Calculated properties

formula & symmetry & system & method & remark & result & lab value \\
\hline
CoAg2CuIn2 & P3m1 & - & SOGGA & - & V/N 15.8 Å3/atom & - \\
La$_3$FeIn & Pm$\bar{3}$m, #221 & - & PET-OMat-S (machine-learned potential) & - & polycrystalline longitudinal sound velocity 2.780 km s⁻¹; v$_t$ (polycrystal) 1.234 km s⁻¹; θ$_D$^el 133.8 K & - \\
AsAl$_4$B$_3$N$_8$ & P3m1, #156 & - & HSE06+D3(BJ) & - & calculated bandgap energy 1.58 eV & - \\
Sn$_4$Si$_3$ & R3m, #160 & - & DFT (LDA) & doubtful: it includes the strain energy of another functional's geometry & formation enthalpy 0.17 eV/atom & - \\
Co$_2$O & P$\bar{3}$1m, #162 & - & MS0 & - & density of states within about 0.2 eV of the Fermi energy 0.413 states/eV per atom; electron spin polarization in an energy window around E$_F$ -72.49 %; maximum site-projected spin moment 2.179 μB & - \\
KTaO$_3$ & Pm$\bar{3}$m, #221 & [110]–[001] shear strain: +0.75% & DFT (LDA) & - & calculated bandgap energy 2.00 eV & unstrained KTaO3 (perovskite, Pm-3m): band gap 3.6 eV \\
Ga5N3P2 & R3m & +1.5% biaxial strain in the (0001) plane & DFT (r2SCAN) & - & density of states within about 0.2 eV of the Fermi energy 0.041 states/eV per atom; elastic strain energy 5.307 meV atom⁻¹; mean biaxial stress (tension positive) 3.816 GPa & - \\
Mg$_2$MoInO$_6$ & R3, #146 & (0001)-plane biaxial strain: -1% & DFT (PBEsol) & - & V/N 10.9 Å3/atom & - \\